## Ba2AuSe in Cmcm
r²SCAN+rVV10 results
states at Fermi level with spin-orbit coupling: 0.54 per eV per atom